compound; symmetry; system; theory; remark; anisotropic component (A∥ − A_iso)/2 of the ⁹¹Zr hyperfine tensor [MHz]
monoclinic ZrO2; P21/c; N on O's site, charge +2, spin 1/2, on the O site with 3 Zr at a mean 2.09 Å, about C1 symmetry, nucleus: Zr with 7 O at 2.07 to 2.30 Å, 3.13 Å from the atom with the most spin; HSE06; the isotropic part lacks core polarization; -1.85
HfZrO4; Pc; vacancy of O next to a vacancy of O, polar orthorhombic phase, Hf and Zr in alternate (001) planes, charge -1, spin 1/2, on the O site with 2 Hf and 2 Zr at a mean 2.19 Å and the O site with 2 Hf and 2 Zr at a mean 2.19 Å, about C1 symmetry, nucleus: Zr with 5 O at 2.12 to 2.28 Å, with the most spin; DD-PBE0 on HSE06 geometries; "hardly checked against measurements for such a metal; this charge is never the stable one; the orbital term is left out, and may be large; the isotropic part lacks core polarization"; 10.3